the gas-phase dissociative ionization e⁻ + GaCl(NH2) → Ga(NH2) + Cl⁺ + 2 e⁻ by CCSD(T)//ωB97X-D3(BJ) (remark: not checked against measurements) -> 0 K thermochemical limit for the reaction 15.28 eV
the gas-phase dissociative ionization e⁻ + InMe3(CO) → InMe3⁺ + CO + 2 e⁻ by CCSD(T)//ωB97X-D3(BJ) (remark: not checked against measurements) -> 0 K thermochemical limit for the reaction 8.27 eV
the gas-phase dissociative ionization e⁻ + CFClBrI → CFClBr⁺ + I + 2 e⁻ by B2GP-PLYP-D3(BJ)//ωB97X-D3(BJ) (remark: this method's mean absolute error is over its lab check's limit) -> 0 K thermochemical limit for the reaction 9.90 eV
the gas-phase dissociative electron attachment e⁻ + GeClBr3 → GeClBr2⁻ + Br by PBE0-D3(BJ)//ωB97X-D3(BJ) (remark: not checked against measurements) -> 0 K thermochemical limit for the reaction -0.68 eV